DFT results

| Compound | Space group | Case | Method | Result |
|---|---|---|---|---|
| TaVO3F4 | Cc | - | HSE06 hybrid DFT | calculated minimum direct energy gap 4.78 eV |
| BaZnTi2N4 | Pc | - | r²SCAN+rVV10 | formation enthalpy -1.35 eV/atom |
| BePN2 | Aea2 | - | r2SCAN meta-GGA | elastic shear modulus 136 GPa; elastic modulus 326 GPa |
| La2CuFeO6 | R-3 | element: Cu | PBEsol+U+V (U and V by linear response) | highest PBEsol+U+V on-site magnetic moment 3.76 μ_B |
| Li2V(PO4)F2 | P21/m | element: Li | r²SCAN+U | average binding energy per Li atom 4.02 eV; mean deinsertion voltage from the starting composition to the Li-free host 4.02 V; volume change upon lithium uptake relative to the lithium-free structure 8.9 %; E_hull of the fully Li-depleted phase (that phase excluded from the hull) 46 meV atom⁻¹; gravimetric energy density as a cathode for Li-ion batteries 1089 Wh/kg |
| Co4PdZn5 | P21 | - | r2SCAN meta-GGA | calculated electronic band gap 0.00 eV |
| dicalcium stannide (Ca2Sn) | P4/nmm | - | r2SCAN meta-GGA | bulk modulus B 32 GPa |
| body-centered cubic rhenium | - | - | r2SCAN meta-GGA | magnetic moment per atom 0.00 Bohr magnetons per atom |
| Ag5BiSeS3 | P21 | - | r²SCAN+rVV10 | atomic volume 20.8 Å3/atom |
| ZrNbWN5 | P-1 | - | r2SCAN meta-GGA | D_calc 6.78 g/cm^3; atomisation energy per atom 6.48 eV/atom |
| epsilon-Fe3Ge | - | - | r2SCAN meta-GGA | elastic shear modulus 56 GPa; elastic modulus 148 GPa |
| (023)-oriented Pt5Ge surface | C2/m | - | r2SCAN meta-GGA | surface energy per unit area 1.44 J/m² |
| Mn2AlGe2 | C2/m | - | r2SCAN meta-GGA | largest site-resolved magnetic moment 3.39 μ_B; μ0M 0.00 T; magnitude of the spin polarisation of the Fermi-level density of states 0.00 % |
| K2SrCdSb2 | Pmc21 | - | r²SCAN+rVV10 | D_calc 4.36 g/cm^3; decomposition energy (negative if stable) -18 meV atom⁻¹; atomisation energy per atom 2.57 eV/atom |
| GaHfN2 | P-3m1 | - | r2SCAN meta-GGA | formation enthalpy -1.10 eV/atom |
| SnSiO4 | Pnma | - | r²SCAN+rVV10 | D_calc 4.94 g/cm^3; decomposition energy (negative if stable) 117 meV atom⁻¹; atomisation energy per atom 5.67 eV/atom |
| ZnV3O7 | Pnma | - | r²SCAN+U | D_calc 4.09 g/cm^3; decomposition energy (negative if stable) 40 meV atom⁻¹ |
| (211)-oriented Ca3Rh4Sn13 surface | Pm-3n | - | r2SCAN meta-GGA | surface energy per unit area 0.86 J/m² |
| Gd2Zn2O5 | Pnma | - | r2SCAN meta-GGA | D_calc 7.48 g/cm^3; decomposition energy (negative if stable) 90 meV atom⁻¹; atomisation energy per atom 5.50 eV/atom |
| SnGeSiS6 | Fdd2 | - | r²SCAN+rVV10 | formation enthalpy -0.52 eV/atom |
| Ca2SnS4 | Pbam | - | r²SCAN+rVV10 | elastic shear modulus 34 GPa; elastic modulus 87 GPa |
| CaTi(BO3)2 | R-3 | - | r2SCAN meta-GGA | calculated electronic band gap 3.56 eV |
| Cu5Ti6Ta6O29(OH) | P1 | - | r2SCAN meta-GGA | atomic volume 13.7 Å3/atom |
| AuCrGeTe5 | Pm | - | r²SCAN+rVV10 | formation enthalpy -0.18 eV/atom |